Computed values

Cd$_{4}$HgTe$_{5}$ (#82) / Stillinger-Weber (force field) / elastic constant C44 22.24 GPa
SrPbZrRuO$_{6}$ (#82) / revTPSS / net moment 0.20 μB per atom